Simulation summary

At the AM05 level, orthorhombic Sc$_{3}$AsSeS (Imm2) (remark: doubtful: it includes the strain energy of another functional's geometry) shows a ΔH$_{mix}$ relative to Sc$_{3}$AsSe$_{2}$ (Immm) and Sc$_{3}$AsS$_{2}$ (Immm) of 3.923 meV atom⁻¹.